DFT results

β-Si₃N₄(0001) with 6.0 NH₂/nm² and 6.0 NH/nm², band of the bend of NH bonded to two Si (one mode per cell) at the reacting site after the step N-MoF5* + NH3 → N-MoF4(NH2)* + HF (earlier: MoF6 binds at N-H and loses F as HF; one surface proton had also moved), 1.5 nm² cell; DFT-PBEsol (remark: not checked against measurements; the product may have lower forms; rough, from few k-points); IR band intensity per simulation cell (sum over both field directions parallel to the surface): 250 km/mol
(2×1)-reconstructed Si(100) surface with each dimer atom capped by a single H, band of the symmetric C-H stretch of CH3 bonded to C (one mode per cell) at the reacting site after the step Si-H* + Si(nPr)Cl3 → Si-Si(nPr)Cl2* + HCl, 1.2 nm² cell; r2SCAN+rVV10 (remark: not checked against measurements; this method's intensities are noisy on Si and Ge, and weak ones by twofold or more; the product may have lower forms); infrared intensity per cell for polarization perpendicular to the surface: 8.6 km/mol